Calculated properties

Compound & Symmetry & System & Method & Remark & Result \\
\hline
Pca2₁ Hf$_{0.5}$Zr$_{0.5}$O$_2$ with 6.25% Ti on the cation sites & - & single-domain (111) epitaxial film at 0% in-plane biaxial strain, single Hf$_{15}$Zr$_{15}$Ti$_2$O$_{64}$ SQS, 1 ∥ long axis, 3 ∥ polarization defined relative to the fluorite phase & PBEsol & not checked against measurements & clamped-film piezoelectric coefficient d$_{33}$,f along the film normal -1.70 pm/V \\
AlN (wurtzite), Sc content 33.3% of cation sites & - & +1% biaxially strained (0001) film, disorder represented by a single Al$_{32}$Sc$_{16}$N$_{48}$ SQS, concerted polarization flip through the flat-layered hexagonal structure & HSE06 on r2SCAN+rVV10 geometries & not checked against measurements & energy barrier to polarisation reversal, ΔE$_b$ 166.0 meV per formula unit \\
the gas-phase reaction [Zn(OEt)2]2 → 2 Zn(OEt)2 & - & - & a collision-limit estimate on CCSD(T)//PBE0-D3(BJ) & not checked against measurements & log10 of the upper limit to the high-pressure-limit rate constant (s⁻¹) at 200 °C -1.5; log10 of the upper limit to the high-pressure-limit rate constant (s⁻¹) at 300 °C 2.2; log10 of the upper limit to the high-pressure-limit rate constant (s⁻¹) at 400 °C 4.8 \\
Ti2N & P42/mnm & Al on Ti's site, rich limits set by the pure elements or spontaneous vacancies, ignoring other compounds & PBEsol on r2SCAN geometries & not checked against measurements & dissolution energy of Al from bulk Al (Ti-rich) 1.89 eV; dissolution energy of Al from bulk Al (N-rich) -0.32 eV \\
SF$_6$ on non-crystalline Si$_3$N$_4$ with surface densities of 4.3 NH$_2$ and 4.3 NH per nm² & - & adsorbed as the whole molecule, 0.86 per square nanometre & r2SCAN+rVV10 & one small patch, and a learned potential made the glass; the surface is metastable, as it has a lower form & net charge of the adsorbed species by Bader partitioning -0.03 e; ΔE$_{vac}$ on adsorption 0.05 eV \\
gas-phase reaction NiO → Ni + O & - & - & optB88-vdW//PBE0-D3(BJ) & not checked against measurements; a ground state's spin is unsure & 298 K enthalpy of reaction 460.5 kJ/mol \\
monoclinic HfO2 & P21/c & interstitial H next to interstitial N, net spin 0 μB at charge 0 and 1 μB at charge -1 & HSE06 + one-dimensional multiphonon theory & one charge is never the lowest (negative U); from an extrapolated curve; other routes probably dominate; such values missed their lab check badly, and real capture can be far faster & σ$_n$ (direct multiphonon, 300 K, q = 0) 4.1e-22 cm²; σ$_n$ (direct multiphonon, 150 K, q = 0) 2.3e-23 cm²; σ$_n$ (direct multiphonon, 450 K, q = 0) 2.9e-21 cm²; C$_n$ (300 K, direct multiphonon capture, defect charge q = 0 before capture) 3.8e-15 cm³/s; E$_a$ of the electron capture cross section around 300 K, defect initially in charge state 0 0.13 eV \\
Cu & No. 225 & solute W on the (111) surface, vicinal (332) face without reconstruction, 11.7 Å terraces separated by close-packed B ledges (triangular microfacets), one W solute per 7.6 Å of ledge, incorporated in place of an edge Cu atom & PBEsol & - & local magnetic moment on W 0.9 Bohr magnetons \\
hexagonal GaN & - & fluorine atom occupying a nitrogen lattice site, charge state +2, C_3v symmetry & HSE06 at r2SCAN's lattice & - & F–Ga separation averaged over 4 neighbours of the defect's fluorine atom (72-site supercell, single-k-point sampling) 2.216 Å \\
substitutional Hf at a site 2.2 Å below the Ti(0001) surface & - & - & BEEF-vdW on rescaled rev-vdW-DF2 geometries & the same calculation in rev-vdW-DF2 missed its lab check on pure metals; magnetic, but relaxed without spin; reference state: magnetic, but relaxed without spin & segregation energy E$_{seg}$ with respect to the same type of site at a depth of 4.5 Å (negative if this site is favoured) 0.07 eV \\
bare W(110) surface & - & ordered monolayer of the thiol C7H8S (R-SH → RS* + ½ H2, R = benzyl), packing density 3.54 molecules/nm², 1 per supercell & optB88-vdW on rev-vdW-DF2 geometries & this kind of calculation missed its lab check; such changes were mostly too negative; noisy by about 0.05 eV & overlayer-induced change in work function ΔW -1.63 eV \\
hydroxylated monoclinic ZrO2(-111), with 4.5 bridging OH per nm² & - & reaction O-H* + O-Zr(NMe2)3* → (O)2Zr(NMe2)2* + HNMe2 (later ligand exchange; following O-H* + Zr(NMe2)4 → O-Zr(NMe2)3* + HNMe2; the grafted Zr is bonded to two O of the surface), 1.33 nm² cell & RPBE//r2SCAN+rVV10 & not checked against measurements; other bonds change too & reaction energy with products at infinite separation 0.32 eV; energy needed to release the adsorbed product into the gas phase 0.15 eV \\
the reaction SiCH3* → CH3* + Si* on Al-terminated θ-CuAl2(001) & - & - & harmonic transition-state theory on RPBE//rev-vdW-DF2 & - & log10 of the forward rate constant in s⁻¹ at 200 °C 2.6; log10 of the forward rate constant in s⁻¹ at 300 °C 4.4; log10 of the forward rate constant in s⁻¹ at 400 °C 5.6; log10 of the site-normalized backward rate constant in s⁻¹ at unit coverages, 300 °C 2.8 \\
P21/c Hf$_{0.5}$Zr$_{0.5}$O$_2$ with 6.25% of the cations replaced by Ge & - & +2% biaxial strain relative to the polar phase's (001) plane, lowest-energy orientation for this phase, one Hf$_{15}$Zr$_{15}$Ge$_2$O$_{64}$ SQS cell & r2SCAN+rVV10 & not checked against measurements & pseudocubic short-axis length 5.098 Å; intermediate edge length of the pseudocubic cell 5.118 Å; largest pseudocubic lattice parameter 5.383 Å \\
ZnGaInO$_4$ & No. 10 & fluorine–tin complex ($\mathrm{F_{i}}$–$\mathrm{Sn_{Ga}}$), no cation disorder, lowest-energy defect geometry at each charge & DD-r2SCAN & not checked against measurements & relaxation volume ΔV$_{rel}$ of the 0 charge state 13.6 Å^3; strain derivative of the formation energy in charge state 0 under tensile biaxial strain in the (001) plane -205 meV/%; ∂E$_{form}$/∂ε for [100] uniaxial loading with free lateral relaxation, tensile strain positive, charge 0 -59 meV/% \\
alpha-GeTe & No. 160 & interstitial nickel atom & r2SCAN+rVV10 with HSE06 band edges & a lower state may be missing; this method missed its lab check & only stable charge state q 0.00 e \\
Si(GeH$_3$)$_2$F-GeH$_3$ + HO$_2$⁻ reaction in aqueous solution (Si–Ge bond oxidation, SiGe cluster model) & - & explicit solvation by 3 extra waters, 1 molar etchant, oxidation in more than one elementary step & ωB97M-V/SMD//B3LYP-D4 & this method missed its lab check; rough, as its top isn't a saddle; ωB97M-V's barriers for Ge and SiGe are far above those from measured etch rates & Gibbs free energy of activation ΔG‡ at 25 °C for the greatest climb from the reactants or any previously reached minimum (whether or not on the path) 43.3 kJ/mol; common logarithm of the transition-state theory (TST) rate per bond per second in 1 molar etchant at 25 °C 5.2; log10 k$_{Eyring}$ (second order, per bond, k in L mol⁻¹ s⁻¹, dilute limit, 25 °C) 8.1 \\
(001)-oriented SrTiO$_3$/CaHfO$_3$ perovskite superlattice & - & 1 and 1 cation planes in turn, stress-free, space group Pc, pseudocubic axes a ≤ b, single domain at 0 K and fixed strain & PBEsol & the same calculation in r2SCAN+rVV10 missed its lab check; the cell is polar, so this may be a frozen ferroelectric's response; omits the quantum motion that keeps real SrTiO3 non-polar & mean out-of-plane relative permittivity over a field sweep of ±1 MV cm⁻¹ 65.2; polarization induced by 1 MV/cm (normal to the layers, in the stiffer sense) 5.41 μC/cm²; energy density stored at 1 MV/cm (normal to the layers, in the stiffer sense) 2.65 J/cm³; polarization induced by 1 MV/cm (normal to the layers, in the softer sense) 5.96 μC/cm²; energy density stored at 1 MV/cm (normal to the layers, in the softer sense) 3.04 J/cm³ \\
amorphous SiO$_2$ surface with an OH density of 4.1 nm⁻² & - & tricarbonyl(trimethylenemethane)ruthenium adsorbed on a full inhibitor layer of (3-aminopropyl)triethoxysilane (bound by APTES + H* → SiC7H18NO2* + C2H6O; 1.4 per nm²), cell footprint 1.45 nm², gas pressure set to 10 Pa & transition-state theory on optB88-vdW//r2SCAN+rVV10 & not checked against measurements; one patch of a glass that a learned potential made; the slab has a lower form; with estimated vibrations & log10 θ$_{mol}$,eq (fractional, non-reactive) at 250 °C -6.5 \\
clean Ir(111) surface & - & surface Ir atom (bonded to 9 Ir, and to 2 Si of the adsorbate; 0.1 Å above the adsorbate-free surface's top heavy atom) beside reacted Si2H6 (split into H2Si2 (on Ir) and 4 × H (on Ir)), at a coverage of 0.98/nm² & PBEsol ΔSCF on r2SCAN+rVV10 geometries & its lab check passed, but had no case like this; other products may be lower & binding energy of the Ir 4f7/2 photoemission line (zero at the Fermi level, calibrated using one measured line) 60.63 eV; Ir 4f7/2 relative binding energy (substrate line set to zero) -0.18 eV \\
the reaction CH3CH(CH3)NC(CH3)(O)NC(CH3)CH3* → CH3CH(CH3)NC(CH3)O* + CH3C(CH3)N* on Co(0001) & - & - & rev-vdW-DF2 & - & length of the breaking N-C bond in the transition state 1.84 Å; ν$_{imag}$ of the transition state (magnitude, slab frozen) 274 cm⁻¹; net charge on the adsorbate at the saddle point (Bader partitioning) -1.39 e; change in forward activation energy on including zero-point energy -0.07 eV \\
splitting of a free MgBr(NH$_2$) molecule into neutral Mg(NH$_2$) and Br fragments & - & - & ωB97M-V//ωB97X-D3(BJ) & not checked against measurements & bond cleavage energy at 0 K 4.25 eV \\
Sr-doped polar orthorhombic HfO$_2$ (Pca2₁) with Sr on 6.25% of cation sites, compensating vacancies on 3.12% of O sites, and the dopants filling adjacent cation planes normal to b in turn & - & stress-free Hf$_{30}$Sr$_2$O$_{62}$ supercell, uniform ferroelectric switching through the tetragonal phase & PBEsol & the same calculation in r2SCAN+rVV10 missed its lab check; the tetragonal structure is no minimum here, so the path may pass by others; real films switch at far lower fields & intrinsic coercive field from max. dE/dP along the path, forward switching 17.1 MV/cm; intrinsic coercive field from max. dE/dP along the path, backward switching 10.8 MV/cm \\
the reaction CH3C(O)2CHC(CH3)O* → acac* + O* on Mo(110) & - & acac: acetylacetonate & r2SCAN+rVV10//rev-vdW-DF2 & not checked against measurements & ΔE of reaction with adsorbates at infinite separation -1.30 eV \\
TiN & No. 225 & vacancy-mediated migration of lithium, substituting for Ti, as a complex with a vacant Ti site & PBEsol on r2SCAN geometries & the same calculation in r2SCAN missed its lab check & extrinsic diffusion activation energy (fixed vacancy concentration) 3.50 eV \\
solid YF$_3$ & Pnma & etch reaction YF3(s) + 2 H2(g) → YH2F(g) + 2 HF(g) & RPBE//r2SCAN+rVV10 & only r2SCAN+rVV10 has a lab check's verdict & energy of the overall reaction per atom removed 7.27 eV \\
KSn2 & P63/mmc & r2SCAN structure & LAK + Boltzmann transport with a constant mean free path & the same calculation in r2SCAN missed its lab check & ordinary Hall coefficient R$_0$ at 295 K in a weak field parallel to a (negative for electron-like carriers) 0.101 ×10⁻¹⁰ m³/C; ordinary part of the weak-field Hall coefficient at 295 K for H//c (R$_H$ < 0 if electron-like) -4.54 ×10⁻¹⁰ m³/C; ordinary R$_H$ at 295 K (low-field limit, directional average, negative if electron-like) -1.45 ×10⁻¹⁰ m³/C \\
AlCo & No. 221 & free-standing 0.85 nm diameter [110] nanowire, 20 atoms/cell, cell formula Al$_{10}$Co$_{10}$ & PBEsol & - & broken-bond fraction of the ideal bulk-truncated structure (bulk bonds ≤ 2.93 Å) 30 %; share of atoms with fewer nearest neighbours than in the bulk (ideal cut) 80 % \\
W(CO)$_4$* → W(CO)$_3$* + CO* on Si-terminated tetragonal WSi$_2$(112) & - & - & rev-vdW-DF2 & this method missed its lab check; no saddle, as the path falls straight to the products & proposed-path barrier height above the adsorbed initial state 0.29 eV \\
oxygen vacancy in an O-rich Mo(110)/a-Al$_2$O$_3$/Mo(110) stack (6.2 additional O per nm²) & - & interface 1, a-Al$_2$O$_3$ side, 3.7 Å from the electrode's surface plane, site bonded to 3 Al, 8.9×10¹³ /cm² & HSE06 & one site in one model; includes a wider rearrangement of the stack; not checked against measurements & E$_f$ at the electrode's E$_F$ (O$_2$ molecule reference) 6.80 eV; scavenging energy for moving this site's O to an interstitial site inside the electrode (negative = favourable) 6.11 eV; segregation energy of this site's O to the nearer interface (negative = segregation favored) 2.33 eV \\
NH2 adsorbed on Mo/Si-terminated tetragonal MoSi2(110) & - & - & rev-vdW-DF2 & - & net charge of the adsorbed species by Bader analysis -0.70 e; adsorption-induced work function change at a coverage of one adsorbate per 1.25 nm² -0.30 eV; largest harmonic frequency of the adsorbed species 3399 cm⁻¹ \\
single molybdenum atom on the (0001) face of ruthenium & - & - & PBEsol & the same calculation in r2SCAN+rVV10 missed its lab check on metal adatoms & energy change on adsorbing an isolated atom on the surface (negative if bound) -6.111 eV \\